Crystal & Case & Method & Remark & 200 °C forward rate constant, log10(k/s⁻¹) & 300 °C forward rate constant, log10(k/s⁻¹) & 400 °C forward rate constant, log10(k/s⁻¹) & log10 of the reverse rate coefficient in s⁻¹ per surface site at 300 °C, for unit coverages of the reacting species \\
\hline
the reaction Ru(PhEt)* → Ru(cyclo[C(CHCH3)CHCHCHCHCH])* + H* on Ru(10-11) & PhEt: ethylbenzene & harmonic transition-state theory on r2SCAN+rVV10//rev-vdW-DF2 & the same calculation in rev-vdW-DF2 missed its lab check on barriers & 8.3 & 9.0 & 9.6 & -0.6 \\